Calculated properties

ZnCd$_3$O$_4$ (Pm$\bar{3}$m)
functional: rSCAN
remark: doubtful: it includes the strain energy of another functional's geometry
energy of mixing from CdO and ZnO in the Fm-3m structure: 81.31 meV/atom

Zn$_3$CdO$_4$ (Pm$\bar{3}$m)
functional: PBEsol
remark: doubtful: the cell and its end members may not have kept one structure
energy of mixing from CdO and ZnO in the Fm-3m structure: 94.29 meV/atom